First-principles data

When the La_Sr defect in strontium titanium aluminum oxide (Sr2TiAlO6) (space group Fm-3m) (sublattice concentration 1/8) is calculated with DFT (r2SCAN), the lattice constant a is 7.701 Å, the mean distance from the doped site to its 12 nearest neighbours is 2.686 Å and the change in volume per atom is -0.094 %.